Task: estimate the PBEsol result for Ca<sub>2</sub>Ni<sub>3</sub>O<sub>8</sub> [C2/m].
Answer: volume 11.0 A^3/atom

Task: estimate the r2SCAN result for Cd<sub>Ca</sub> in Ca<sub>2</sub>PdZn<sub>4</sub>Si<sub>3</sub> [P-4m2] (1 in 8).
Answer: substitution energy 2.54 eV